Computed values

Q: What does HSE give for the iron interstitial in gallium nitride GaN (charge +2, spin 2, about Cs symmetry, nucleus: N with 4 Ga at 1.97 to 2.00 Å, 2.45 Å from the atom with the most spin, mean of 2 alike)?
A: The isotropic ¹⁴N hyperfine coupling a is 4.18 MHz, the axial ¹⁴N hyperfine coupling b (A∥ = a + 2b) is 0.83 MHz, the quadrupole coupling eQVzz/h of ¹⁴N is -0.59 MHz, the field-gradient asymmetry η is 0.51, the net spin on the atom (in its Voronoi cell) is 0.048 electrons and the net s spin on the atom (in its PAW sphere) is 0.006 electrons.

Task: estimate the r2SCAN on HSE06 geometries result for As on Al's site in wurtzite AlN [P63mc] (charge -1, spin 1/2, about Cs symmetry, nucleus: N with 4 Al at 1.88 to 1.90 Å, 3.33 Å from the atom with the most spin, mean of 2 alike) (remark: this charge is never the stable one; in a test radical the isotropic part was over 25% off the all-electron value).
Answer: isotropic ¹⁴N hyperfine coupling a 6.34 MHz and axial ¹⁴N hyperfine coupling b (A∥ = a + 2b) 0.93 MHz

Q: What does r2SCAN on HSE06 geometries give for the carbon interstitial in β-Si3N4 (charge +1, spin 1/2, about C1 symmetry, nucleus: N with 3 Si at 1.71 to 1.73 Å, 2.77 Å from the atom with the most spin) (remark: in a test radical the isotropic part was over 25% off the all-electron value)?
A: The isotropic ¹⁴N hyperfine coupling a is 6.50 MHz and the axial ¹⁴N hyperfine coupling b (A∥ = a + 2b) is 1.33 MHz.

Q: What does DD-PBE0 on HSE06 geometries give for a native boron interstitial in zincblende BN (charge +2, spin 1/2, about C3v symmetry, nucleus: N with 4 B at 1.57 Å, 2.26 Å from the atom with the most spin) (remark: this charge is never the stable one)?
A: The isotropic ¹⁴N hyperfine coupling a is 17.2 MHz, the axial ¹⁴N hyperfine coupling b (A∥ = a + 2b) is 0.48 MHz, the quadrupole coupling eQVzz/h of ¹⁴N is -0.31 MHz and the net spin on the atom (in its Voronoi cell) is 0.013 electrons.

Q: What does HSE give for a tin-on-silicon substitution in sinoite (Si2N2O) (charge -1, spin 1/2, about C1 symmetry, nucleus: N with 2 Si at 1.66 Å and 1 Sn at 2.07 Å, 2.07 Å from the atom with the most spin) (remark: this charge is never the stable one)?
A: The isotropic ¹⁴N hyperfine coupling a is 54.1 MHz, the axial ¹⁴N hyperfine coupling b (A∥ = a + 2b) is 7.56 MHz, the quadrupole coupling eQVzz/h of ¹⁴N is -1.80 MHz, the field-gradient asymmetry η is 0.08, the net spin on the atom (in its Voronoi cell) is 0.157 electrons and the net s spin on the atom (in its PAW sphere) is 0.019 electrons.

Q: What does PBEsol on HSE06 geometries give for a nitrogen–hydrogen defect pair (N_i–H_i) in 4H-SiC (4H polytype, charge +1, spin 1/2, about Cs symmetry, nucleus: N with 1 C at 1.35 Å and 2 Si at 1.75 to 1.77 Å, part of the defect and with the most spin)?
A: The isotropic ¹⁴N hyperfine coupling a is 8.94 MHz, the axial ¹⁴N hyperfine coupling b (A∥ = a + 2b) is 19.1 MHz, the quadrupole coupling eQVzz/h of ¹⁴N is -0.88 MHz and the net spin on the atom (in its Voronoi cell) is 0.364 electrons.

Task: estimate the HSE result for a nitrogen–nitrogen defect pair (N_O–N_O) in monoclinic HfO2 (charge +1, spin 1/2, on the O site with 3 Hf at a mean 2.08 Å and the O site with 3 Hf at a mean 2.08 Å, about C1 symmetry, nucleus: N with 1 N at 1.36 Å and 2 Hf at 2.10 to 2.19 Å, part of the defect and with the most spin).
Answer: isotropic ¹⁴N hyperfine coupling a 25.5 MHz, axial ¹⁴N hyperfine coupling b (A∥ = a + 2b) 30.5 MHz, quadrupole coupling eQVzz/h of ¹⁴N -4.50 MHz, field-gradient asymmetry η 0.20, net spin on the atom (in its Voronoi cell) 0.607 electrons and net s spin on the atom (in its PAW sphere) 0.016 electrons